First-principles data

[GGA-PBEsol] Ni2CuAl3(010) surface (#65), 6.1-Å-thick slab: average nearest-neighbor distance = 2.459 Å, geometric slab thickness excluding atomic radii = 4.360 Å, minimum distance between any two atoms = 2.407 Å
[GGA-PBE] CaCo2As2(101) surface (#139), 7.5-Å-thick slab: average nearest-neighbor distance = 2.410 Å, geometric slab thickness excluding atomic radii = 6.579 Å, minimum distance between any two atoms = 2.234 Å
[GGA-PBE] Mg2SSe (P3m1), (11-20) surface, 6.2 Å film: average nearest-neighbor distance = 2.451 Å, geometric slab thickness excluding atomic radii = 4.568 Å, minimum distance between any two atoms = 2.374 Å
[PBE+D3(BJ)] HfZrS4 (#10), sheet, 2L: average nearest-neighbor distance = 2.545 Å, out-of-plane distance between the outermost atoms = 8.687 Å, average interlayer spacing = 5.767 Å